Computed values

With PW91, we obtain for the neutral point defect Alᵢ in Ga₂AlN₃ [Cm] (simulation box of 36 atoms) a net μ_spin per cell of 0.999 μB and a max. atomic spin moment m_s of 0.320 μB.
Calculations on a neutral Ti vacancy in half-Heusler TiCoSb [F-43m] (24-atom cell) with r2SCAN meta-GGA (remark: doubtful) yield a net μ_spin per cell of 2 μB.
With DFT (PBE), we obtain for the point defect Sr_Lu in LuF₃ [P3̄m1] (substituted fraction x = 1/9) (remark: doubtful) a net μ_spin per cell of 0.162 μB and a max. atomic spin moment m_s of 0.050 μB.
Calculations on S substituting for Cl in rock-salt NaCl [Fm-3m] (1 in 27) with DFT (PBEsol) yield a net μ_spin per cell of 1 μB and a max. atomic spin moment m_s of 0.639 μB.
Calculations on the neutral point defect Va_Se in ordered MnTe₀.₅Se₀.₅ [R3̄m] (simulation box of 28 atoms) with DFT (PBE) yield a net μ_spin per cell of 0.023 μB and a max. atomic spin moment m_s of 4.138 μB.
Calculations on the neutral point defect Naᵢ in NaNO₂ [Imm2] (simulation box of 32 atoms) with r2SCAN meta-GGA yield a net μ_spin per cell of 1 μB and a max. atomic spin moment m_s of 0.203 μB.
With PBEsol+D3(BJ), we obtain for the neutral point defect Va_Mg in rock-salt MgO (simulation box of 54 atoms) a net μ_spin per cell of 1.957 μB and a max. atomic spin moment m_s of 0.190 μB.
With revTPSS, we obtain for a neutral Zn vacancy (next to 4 S) in MgZn3S3Se [R3m] (32-atom cell) (remark: doubtful) a net μ_spin per cell of 0.177 μB and a max. atomic spin moment m_s of 0.044 μB.
With DFT (PBEsol), we obtain for the point defect Cd_Al in α-LiAlO₂ (+1% biaxial strain in the (0001) plane (cubic {111}), 25% Cd substitution) a net μ_spin per cell of 0.999 μB and a max. atomic spin moment m_s of 0.148 μB.
With rVV10, we obtain for the point defect Bi_Te (site 3 of 4) in ordered W₀.₅Mo₀.₅Te₂ [P3̄m1] (substituted fraction x = 1/24) (remark: doubtful) a net μ_spin per cell of 0.341 μB and a max. atomic spin moment m_s of 0.049 μB.
Calculations on the point defect F_O (4-fold site) in Na₄SeSO₈ [F222] (substituted fraction x = 1/16) with r2SCAN meta-GGA yield a net μ_spin per cell of 1 μB and a max. atomic spin moment m_s of 0.217 μB.
With MS2, we obtain for the point defect Si_N (site 1 of 2) in YSc₂N₃ [C2/m] (substituted fraction x = 1/15) (remark: doubtful) a net μ_spin per cell of 0.076 μB and a max. atomic spin moment m_s of 0.011 μB.
With DFT (PBEsol), we obtain for a neutral N vacancy (next to 1 Ge, 1 Si and 2 Sn) in Sn3GeSi2N8 [Imm2] (28-atom cell) (remark: doubtful) a net μ_spin per cell of 0.332 μB and a max. atomic spin moment m_s of 0.045 μB.
Calculations on Al substituting for Si (site 2 of 2) in HfZrSi2O8 [I-4m2] (1 in 6) with DFT (PBE) (remark: doubtful) yield a net μ_spin per cell of 0.000 μB and a max. atomic spin moment m_s of 0.000 μB.
With r2SCAN meta-GGA, we obtain for the point defect N_O (site 1 of 4) in ScTaO₄ [Pc] (6.25% N doping) a net μ_spin per cell of 0.998 μB and a max. atomic spin moment m_s of 0.536 μB.
With PBE+D3, we obtain for a neutral Zn-on-Sn antisite in Zn2SnGeO6 [R3] (40-atom cell) a net μ_spin per cell of 1.999 μB and a max. atomic spin moment m_s of 0.218 μB.
With PBE+D3, we obtain for a neutral Rb vacancy in cubic perovskite RbMgF3 [Pm-3m] (40-atom cell) (remark: doubtful) a net μ_spin per cell of 0.000 μB and a max. atomic spin moment m_s of 0.000 μB.
With PBE+U, we obtain for Cu substituting for Zn in Mg3Zn2CdO6 [P31m] (1 in 6) a net μ_spin per cell of 0.999 μB and a max. atomic spin moment m_s of 0.579 μB.
Calculations on the neutral point defect Oᵢ in L12 MnZn₃ (simulation box of 32 atoms) with DFT (PBE) (remark: not the ground state; doubtful) yield a net μ_spin per cell of 21.95 μB and a max. atomic spin moment m_s of 3.189 μB.
With DFT (PBEsol), we obtain for C substituting for N (next to 3 Al and 3 Y) in Y2ScAlN4 [R3m] (1 in 16) a net μ_spin per cell of 0.969 μB and a max. atomic spin moment m_s of 0.358 μB.
With vdW-DF-cx, we obtain for the point defect Te_Br in CdI2-type MgBr₂ ((0001)-oriented, in-plane biaxial strain of -0.5%, 1 of 18 sites doped) a net μ_spin per cell of 1 μB and a max. atomic spin moment m_s of 0.651 μB.
Calculations on the neutral point defect Va_P (next to 1 Al and 3 Ga) in Ga₂AlP₂As [P3m1] (simulation box of 24 atoms) with DFT (PBE) (remark: doubtful: the moment doesn't fit the electron count, so bands are partly filled on this k-mesh) yield a net μ_spin per cell of 0.555 μB and a max. atomic spin moment m_s of 0.038 μB.
With revPBE, we obtain for the neutral point defect Va_Li in a sheet of LiOH (simulation box of 24 atoms) a net μ_spin per cell of 1 μB and a max. atomic spin moment m_s of 0.083 μB.
With DFT (PBE), we obtain for the neutral point defect Va_Mg in Mg₂ZnO₃ [Immm] (simulation box of 30 atoms) (remark: doubtful: the moment doesn't fit the electron count, so bands are partly filled on this k-mesh) a net μ_spin per cell of 0.973 μB and a max. atomic spin moment m_s of 0.099 μB.
Calculations on the neutral point defect Va_As (site 1 of 2) in ordered GaP₀.₄As₀.₆ [Cm] (simulation box of 30 atoms) with r2SCAN meta-GGA (remark: doubtful: the moment doesn't fit the electron count, so bands are partly filled on this k-mesh) yield a net μ_spin per cell of 0.885 μB and a max. atomic spin moment m_s of 0.177 μB.
Calculations on a neutral In vacancy in Y3InN4 [R-3m] (under +1.2% of biaxial strain in the (0001) plane ({111} on the underlying cubic axes), 32-atom cell) with DFT-LDA (remark: doubtful: the moment doesn't fit the electron count, so bands are partly filled on this k-mesh) yield a net μ_spin per cell of 0.867 μB and a max. atomic spin moment m_s of 0.088 μB.
With WC, we obtain for the point defect Nb_Cr in NiCrO₄ [Cmcm] (25% Nb doping) a net μ_spin per cell of 7 μB and a max. atomic spin moment m_s of 1.305 μB.
With DFT (PBEsol), we obtain for the point defect N_Se in HfSe₂ [P3̄m1] (biaxial ε_∥ = -0.5% on (0001), 25% N) (remark: doubtful) a net μ_spin per cell of 0.359 μB and a max. atomic spin moment m_s of 0.096 μB.
Calculations on the point defect Si_Bi in β-Bi₂Ti₄O₁₁ (substituted fraction x = 1/4) with DFT (PBE) yield a net μ_spin per cell of 1 μB and a max. atomic spin moment m_s of 0.104 μB.
With AM05, we obtain for the neutral point defect Zn_Si (site 2 of 2) in ZnSiO₃ [Imm2] (simulation box of 30 atoms) (remark: doubtful: the moment doesn't fit the electron count, so bands are partly filled on this k-mesh) a net μ_spin per cell of 1.499 μB and a max. atomic spin moment m_s of 0.141 μB.
With DFT (PBEsol), we obtain for the neutral point defect Va_Ga in zinc-blende GaP (simulation box of 32 atoms) (remark: doubtful: the moment doesn't fit the electron count, so bands are partly filled on this k-mesh) a net μ_spin per cell of 1.739 μB and a max. atomic spin moment m_s of 0.146 μB.
With r2SCAN meta-GGA, we obtain for the point defect Li_Mg in Mg₂CoO₄ [Fd3̄m] (substituted fraction x = 1/8) (remark: doubtful) a net μ_spin per cell of 0.000 μB and a max. atomic spin moment m_s of 3.130 μB.